First-principles data

PtCu (space group No. 123) by DFT (r2SCAN) (remark: doubtful) → near-Fermi-level density of states (DOS, window half-width ≈ 0.4 eV) 0.762 states/eV per atom